Task: estimate the Meep, on r2SCAN+rVV10 result for tetragonal BaCdBi2 (I4/mmm).
Answer: polarization extinction ratio (PER) of the wire grid at 193 nm 8.2 dB and TM transmittance of the wire-grid polarizer at 193 nm 24 %

Task: estimate the r2SCAN result for monoclinic Mg5ZnO6 (C2/m).
Answer: bulk modulus 171 GPa

Task: estimate the r2SCAN result for cubic AcGaO3 (Pm-3m) (gap: HSE06, wavelength: 365, thickness: 500).
Answer: theoretical EP at the smallest direct gap 8.10 eV

Q: What does r2SCAN give for a (001)-oriented monoclinic CuNpS2 surface (P21/c)?
A: The surface energy σ is 0.68 J/m².

Q: What does Boltzmann equation in r2SCAN, with Ga's mass set to 27 give for tetragonal GaAl4Sb5 (I-4) (temperature: 300, mass of: Ga, mass: 27.0)?
A: The wave-like tunneling fraction of the lattice thermal conductivity at 300 K from the Boltzmann transport equation in r2SCAN with the mass of one element altered is 0.29 %, the r2SCAN BTE 4ph share of heat-carrying phonon scattering at T = 300 K with mass substitution on one element is 21.6 %, the phonon MFP at 50% κL accumulation at 300 K from the r2SCAN BTE with the atomic mass of one element modified is 310.4 nm, the a-axis lattice thermal conductivity κ_lat at 300 K with mass substitution on one element (r2SCAN, phonon BTE) is 51.38 W/(m K), the phonon thermal conductivity along the b axis at T = 300 K from r²SCAN Boltzmann transport calculations with the mass of one atomic species modified is 51.38 W/(m K) and the lattice thermal conductivity along the c axis at 300 K (BTE, r2SCAN, one element's mass modified) is 50.08 W/(m K).

Q: What does r2SCAN give for orthorhombic RbLiCeO3 (Cmcm)?
A: The cell volume per atom is 16.4 Å^3/atom.

Task: estimate the r2SCAN result for a (212)-oriented triclinic Pd13Ge2 surface (P-1).
Answer: work function Φ 5.03 eV

Q: What does r2SCAN+rVV10 give for a (010)-oriented monoclinic In3AsP2 surface (Cc)?
A: The VBM depth below vacuum is 5.32 eV.